DFT results

tetragonal BaSrZr2O6 (P4/mmm, tetragonal) by DFT-r2SCAN -> K/G 1.68, speed of sound (longitudinal) 7.17 km s⁻¹, speed of sound (transverse waves) 4.13 km s⁻¹, average sound speed v_avg 4.58 km s⁻¹, T_Debye 559 K, minimum lattice thermal conductivity 1.4 W/(m K)
C5H7I3N2 (P-1) by r2SCAN+rVV10 -> nearest-neighbour bond length d(H–N) 1.01 Å, nearest-neighbour bond length d(C–H) 1.08 Å, nearest-neighbour bond length d(C–N) 1.33 Å, nearest-neighbour bond length d(H–I) 2.69 Å, smallest iodine–iodine separation d_min 2.93 Å